crystal, space group, case, method, remark, result
Zn4SeS3, "R3m, no. 160", "point defect Li_Zn, site 3a: 0 0 0.75", HSE06, -, (0/-) defect level above the top of the valence band 0.13 eV; (0/-) defect level below the bottom of the conduction band 2.59 eV
TcAl6, Cmcm, "(110) surface, ending in Al over 2 Al", r²SCAN, -, "surface relaxation Δz of the outer Al atoms (relative to the slab center, outward positive) -0.10 Å"
Ca2V3O8(31-1) slab, "C2/m, no. 12", "top layer 2 O, then VO", r2SCAN+U, -, site-projected magnetic moment of the outermost V atoms 0.71 μB
rock salt BaTe, -, "point defect Va_Te, at the chemical potential limit most favorable to the defect", r2SCAN+rVV10 with HSE06 band edges, further charges may be stable, defect formation energy at the valence band maximum (q = +2) -2.90 eV; defect formation energy at the valence band maximum (q = +1) -1.75 eV; defect formation energy at the valence band maximum (q = 0) 0.50 eV
Ba2Si(101) slab, "Pnma, no. 62", "top layer BaSi, then Ba, from the bulk band edges", HSE06, -, electron affinity (EA) 2.04 eV
Bi2In4S9, "P-3c1, no. 165", "point defect Mg_In, Wyckoff position 4d (1/3, 2/3, 0.32), most favorable growth conditions for the defect", r2SCAN with HSE06 band edges, further charges may be stable, defect formation energy at the valence band maximum (q = +1) 0.83 eV; defect formation energy at the valence band maximum (q = -1) 1.08 eV
w-AlN, -, (Hf_Al–O_N) defect complex, HSE06, -, magnetic moment (q = +2) 0 μB; magnetic moment (q = +1) 1 μB; magnetic moment (q = 0) 0 μB; magnetic moment (q = -1) 1 μB; magnetic moment (q = -2) 0 μB
zinc blende InP, -, (P_In–Se_P) defect complex, HSE06, -, (2+/+) defect level above the top of the valence band 0.19 eV; (2+/+) defect level below the bottom of the conduction band 1.16 eV
K2ThSeS2, C2/m, "N on Se's site, in the growth that favours it most", r2SCAN+rVV10 with HSE06 band edges, further charges may be stable, defect formation energy at the valence band maximum (q = +2) 0.72 eV; defect formation energy at the valence band maximum (q = +1) 1.18 eV; defect formation energy at the valence band maximum (q = -1) 3.46 eV
triclinic CaGe2O5, -, "point defect Ge_Ca, at the chemical potential limit most favorable to the defect", r2SCAN with HSE06 band edges, further charges may be stable, energy of defect formation with the Fermi level at the gap centre 1.19 eV
Nb4O5, P42/nmc, "(201) surface, ending in 2 O over O, 2 O and Nb, from the bulk band edges", r²SCAN, -, valence band maximum below the vacuum level 4.06 eV
Hf3Al3C5, P63/mmc, dilute V solute, r²SCAN, it replaces Hf, enthalpy of solution at saturation 1.04 eV; change in volume on solute incorporation -4.5 Å³ per solute atom; solute magnetic moment 1.3 μB
MgZnSeS, "P3m1, no. 156", "point defect Al_Zn, at the chemical potential limit most favorable to the defect", r2SCAN with HSE06 band edges, -, energy of defect formation with the Fermi level at the gap centre -0.65 eV
Mg2V3O8(100) slab, "C2/m, no. 12", "top layer Mg, then 2 O", r2SCAN+U, -, "surface relaxation Δz of the outer Mg atoms (relative to the slab center, outward positive) -0.69 Å"
K2OsCOBr5, Pnma, "(011) surface, ending in O over KBr, from the bulk band edges", r2SCAN+rVV10, -, valence band maximum below the vacuum level 6.07 eV
α-Al2O3, "R-3c, no. 167", "point defect Zr_Al, at the chemical potential limit most favorable to the defect", r2SCAN with HSE06 band edges, -, energy of defect formation with the Fermi level at the gap centre 1.48 eV